First-principles data

1. TiAg2BeSe4 (space group No. 82): DFT (r2SCAN) hole effective mass (harmonic mean over directions) 1.183 m_0
2. Ge2ClF5 (space group No. 107): DFT (PBEsol) hole effective mass (harmonic mean over directions) 1.149 m_0
3. K4SeS3 (space group No. 156): AM05 hole effective mass (harmonic mean over directions) 1.125 m_0, KS–KSe mixing energy (P63/mmc endmembers as reference) 5.753 meV atom⁻¹
4. KAlH2 (space group Cmcm): LAK (remark: doubtful) hole effective mass (harmonic mean over directions) 0.368 m_0
5. LaSrNS (space group No. 160): DFT (r2SCAN) hole effective mass (harmonic mean over directions) 1.304 m_0
6. BaSiCl6 (space group No. 225): DFT (r2SCAN) (remark: doubtful) hole effective mass (harmonic mean over directions) 3.027 m_0
7. Na2Cs4AsP (space group No. 187): DFT (PBEsol) hole effective mass (harmonic mean over directions) 2.351 m_0, shear modulus (VRH average) 6.70 GPa, E_VRH 16.66 GPa, C11 27.97 GPa, C12 10.88 GPa
8. RaBaSe2 (space group No. 47), 3/3 superlattice: GAM hole effective mass (harmonic mean over directions) 0.524 m_0
9. RbCsAuBi (space group Ama2): hybrid DFT (HSE06) (remark: doubtful) hole effective mass (harmonic mean over directions) 1.478 m_0
10. LuHfSbO6 (space group P312): DFT (PBEsol) (remark: doubtful: two programs disagree under PBEsol) hole effective mass (harmonic mean over directions) 2.581 m_0
11. MgSrBa2S4 (space group No. 65): mTASK (remark: doubtful) hole effective mass (harmonic mean over directions) 0.697 m_0
12. KLi2Ag2NBr2 (space group R-3m): DFT (r2SCAN) hole effective mass (harmonic mean over directions) 1.356 m_0
13. BeZn2SeTe2 (space group P3m1): DFT (r2SCAN) hole effective mass (harmonic mean over directions) 0.279 m_0
14. tetragonal YLiO2: r²SCAN+D3(BJ)-ATM (remark: doubtful) hole effective mass (harmonic mean over directions) 0.925 m_0
15. Ga2BaTe4 (space group No. 125): DFT (r2SCAN) hole effective mass (harmonic mean over directions) 0.647 m_0
16. AuAlSrS3 (space group No. 63): MS1 hole effective mass (harmonic mean over directions) 0.873 m_0
17. TiZrSr2N4 (space group No. 99): WC hole effective mass (harmonic mean over directions) 0.499 m_0
18. PbGeSi4 (space group Imm2): TASK hole effective mass (harmonic mean over directions) 0.136 m_0
19. RhBiBr6 (space group No. 5): DFT (LDA) (remark: doubtful) hole effective mass (harmonic mean over directions) 1.685 m_0
20. Lu2YK3Te6 (space group No. 12): hybrid DFT (HSE06) hole effective mass (harmonic mean over directions) 0.329 m_0, shear modulus (VRH average) 18.85 GPa, E_VRH 46.72 GPa, highest phonon frequency at q = 0 for the cell used in the calculation 166.5 cm⁻¹, KLuTe2–KYTe2 mixing energy (R-3m endmembers as reference) 0.412 meV atom⁻¹, Poisson's ratio (Voigt–Reuss–Hill average) 0.239
21. GaAlCu2Te4 (space group No. 82): DFT (PBEsol) hole effective mass (harmonic mean over directions) 0.191 m_0, shear modulus (VRH average) 25.91 GPa, E_VRH 67.52 GPa, highest phonon frequency at q = 0 for the cell used in the calculation 301.8 cm⁻¹, CuAlTe2–CuGaTe2 mixing energy (I-42d endmembers as reference) 0.752 meV atom⁻¹, Poisson's ratio (Voigt–Reuss–Hill average) 0.303
22. cubic perovskite AlYO3 (space group No. 221): TASK hole effective mass (harmonic mean over directions) 0.775 m_0
23. Zn2AgK3Se4 (space group No. 8): DFT (r2SCAN) (remark: doubtful) hole effective mass (harmonic mean over directions) 5.088 m_0
24. KLiTe (space group P-6m2): TASK hole effective mass (harmonic mean over directions) 0.848 m_0
25. Mg3PCl3 (space group No. 221): DFT (LDA) (remark: doubtful) hole effective mass (harmonic mean over directions) 0.651 m_0
26. AgYBaSTe2 (space group No. 63): DFT (PBEsol) hole effective mass (harmonic mean over directions) 0.302 m_0, shear modulus (VRH average) 28.37 GPa, E_VRH 71.04 GPa, highest phonon frequency at q = 0 for the cell used in the calculation 242.5 cm⁻¹, Poisson's ratio (Voigt–Reuss–Hill average) 0.252, speed of sound (longitudinal, polycrystalline) 3.730 km s⁻¹
27. Mg2AgAlSe4 (space group I-42m): DFT (PBEsol) (remark: doubtful) hole effective mass (harmonic mean over directions) 0.544 m_0
28. Cd2Mg4Te5Se (space group No. 1): DFT (r2SCAN) hole effective mass (harmonic mean over directions) 0.405 m_0, highest phonon frequency at q = 0 for the cell used in the calculation 268.1 cm⁻¹, Mg2CdTe3–Mg2CdSe3 mixing energy (Cc endmembers as reference) 12.35 meV atom⁻¹
29. AuPbAsO4 (space group P-1): r²SCAN+rVV10 (remark: doubtful) hole effective mass (harmonic mean over directions) 2.804 m_0
30. Al2AgLiSe4 (space group No. 82): MGGAC hole effective mass (harmonic mean over directions) 1.618 m_0
31. VBiSrBaO6 (space group No. 146): DFT (r2SCAN) hole effective mass (harmonic mean over directions) 0.860 m_0
32. Li2BiSbS4 (space group P2/m): DFT (PBEsol) hole effective mass (harmonic mean over directions) 0.952 m_0, shear modulus (VRH average) 28.69 GPa, E_VRH 71.85 GPa, Poisson's ratio (Voigt–Reuss–Hill average) 0.252, speed of sound (longitudinal, polycrystalline) 4.229 km s⁻¹